Simulation summary

Ta2Ru5As (Pbam, #55), (100) surface, film thickness 10.8 Å / PET-MAD-S 1.6 (machine-learned potential) / surface energy σ: 2.7 J/m²
Ca3Ni2Ga4 (C2/m), (010) surface, 6.4 Å film / PET-OMat-S (machine-learned potential) / surface energy σ: 0.9 J/m²
Ti4Ir2Co (R-3m, #166), (0001) surface, film thickness 13.8 Å / MACE-MPA-0 (machine-learned potential) / surface energy σ: 1.6 J/m²
Y2ZrRh3 (P-3m1, #164), (10-10) surface, film thickness 12.2 Å / r2SCAN+SOC (remark: doubtful: it includes the strain energy of another functional's geometry) / surface energy σ: 1.4 J/m²
Ta3V2C5 (C2/m), (100) surface, 8.9 Å film / DFT-PBEsol / surface energy σ: 3.6 J/m²
SrCaNI (R-3m), (11-20) surface, 7.7 Å film / DFT (r2SCAN) / surface energy σ: 0.5 J/m²
Ta4Nb4Mo (I4/mmm, #139), (100) surface, film thickness 9.8 Å / DFT-PBEsol / surface energy σ: 2.8 J/m²
Mg5Cu (P-62m), (10-10) surface, 4.6 Å film / DFT-PBEsol / surface energy σ: 0.9 J/m²
211 MAX phase Ta2AlC, (11-20) surface, film thickness 4.6 Å / DFT-PBEsol / surface energy σ: 3.0 J/m²
CaMn4Ge6 (I-42m, #121), (001) surface, film thickness 8.7 Å / HSEsol (remark: doubtful: it includes the strain energy of another functional's geometry) / surface energy σ: 0.9 J/m²
CoAu5 (P4/mmm, #123), (110) surface, film thickness 8.1 Å / HSE12s (remark: doubtful: it includes the strain energy of another functional's geometry) / surface energy σ: 1.1 J/m²
Cd2HgTe3 (Pmn21), (100) surface, 4.6 Å film / hybrid DFT (HSE06) / surface energy σ: 0.2 J/m²
Zr4NiGa (I422), (100) surface, 10.0 Å film / DFT-PBEsol / surface energy σ: 2.1 J/m²
TiTa2Si2 (P4/mbm, #127), (100) surface, film thickness 6.6 Å / PET-OMat-S (machine-learned potential) / surface energy σ: 2.6 J/m²
NbIr (P21/m), (001) surface, 19.5 Å film / DFT (r2SCAN) (remark: doubtful: it includes the strain energy of another functional's geometry) / surface energy σ: 2.3 J/m²
BaAg2Te2 (Pnma), (010) surface, 4.6 Å film / HISS (remark: doubtful: it includes the strain energy of another functional's geometry) / surface energy σ: 0.4 J/m²
AuCu4 (Immm), (010) surface, 3.5 Å film / DFT (r2SCAN) / surface energy σ: 1.6 J/m²; vs measured: Cu0.8Au0.2 (alloy): mean surface energy = 1.16 J/m² (1123 K)
YNiSn (P-62m), (10-10) surface, 6.2 Å film / PET-OMat-S (machine-learned potential) / surface energy σ: 1.2 J/m²
Ti3MoPt (Cmcm, #63), (001) surface, film thickness 8.8 Å / mBEEF (remark: doubtful: it includes the strain energy of another functional's geometry) / surface energy σ: 2.2 J/m²
Zr2Ti3RuN6 (C2/m), (010) surface, 9.2 Å film / r2SCAN+D3(BJ) / surface energy σ: 3.0 J/m²
cadmium selenide (P4_2/mnm, #136), (101) surface, film thickness 11.2 Å / DFT (LDA) (remark: doubtful: it includes the strain energy of another functional's geometry) / surface energy σ: 0.4 J/m²
MgScRhPt (F-43m, #216), (110) surface, film thickness 4.5 Å / DFT-PBEsol / surface energy σ: 1.5 J/m²
CoCu2 (P2/m), (001) surface, 18.5 Å film / SevenNet-0 (machine-learned potential) / surface energy σ: 1.5 J/m²
EuCd2Sb2 (P-3m1, #164), (0001) surface, film thickness 14.9 Å / DFT-PBEsol / surface energy σ: 0.4 J/m²
NbW2Mo (Fm-3m), (110) surface, 11.2 Å film / MACE-MPA-0 (machine-learned potential) / surface energy σ: 3.0 J/m²
Mg3S2Se (Immm, #71), (100) surface, film thickness 9.3 Å / MS-PBEl / surface energy σ: 0.9 J/m²
InGa3PAs3 (P1), (010) surface, 6.0 Å film / PET-OMat-S (machine-learned potential) / surface energy σ: 0.6 J/m²
V4SiSb2 (I4/mcm), (101) surface, 8.4 Å film / DFT-PBEsol / surface energy σ: 1.8 J/m²
Hf3IrAu2Al3 (P-62m, #189), (10-10) surface, film thickness 17.3 Å / r2SCAN+SOC (remark: doubtful: it includes the strain energy of another functional's geometry) / surface energy σ: 2.1 J/m²
Ga5Ge (Cmmm, #65), (010) surface, film thickness 6.0 Å / PET-MAD-S 1.6 (machine-learned potential) / surface energy σ: 0.5 J/m²
K2IrCl2Br4 (C2/m), (001) surface, 11.7 Å film / vdW-DF-cx (remark: doubtful) / surface energy σ: 0.2 J/m²
Co2Pt2Ni3 (C2/m, #12), (100) surface, film thickness 12.0 Å / PET-OMat-S (machine-learned potential) / surface energy σ: 2.4 J/m²